Computed values

Compound & Space group & Functional & Remark & Volume [Å^3/atom] \\
\hline
CaGd$_2$InS & P4/mmm & r2SCAN & not the ground state & 29.0 \\